DFT results

amorphous SiO2 with 4.1 OH per 100 Å² of surface, reaction EtOH → OEt* + H* (by O-H scission, opening one of the surface's Si-O bonds; EtOH = ethanol), 1.45 nm² supercell, gas pressure 10 Pa
functional: transition-state theory on r²SCAN+rVV10
remark: this method missed its lab check on sticking probabilities; a lower path may exist; one patch of a glass that a learned potential made; the slab has a lower form; with estimated vibrations
log10 of the forward prefactor in s⁻¹ at 250 °C, with the adsorbed state as the initial state: 13.0
log10 of the first-order rate constant for reaction of the adsorbed species, in s⁻¹, at 250 °C: 0.5

amorphous Al2O3 with 7.2 OH per 100 Å² of surface, reaction [C2H3O2]* + MoO2Br2 → Br* + [C2H3O2]MoO2Br* at a full inhibitor layer of acetic acid (bound by AcOH + OH* → C2H3O2* + H2O; 5.4 per nm²), less one molecule per cell,, 1.11 nm² supercell, gas pressure 10 Pa
functional: transition-state theory on r²SCAN+rVV10
remark: not checked against measurements; from a constrained structure, not a true saddle; one patch of a glass that a learned potential made; the constraint may raise the top; the reference layer relaxed to a lower form; the slab has a lower form; the top lies beyond the product, and no barrier on the way was located; with estimated vibrations
log10 of the forward prefactor in s⁻¹ at 400 °C, with the adsorbed state as the initial state: 13.2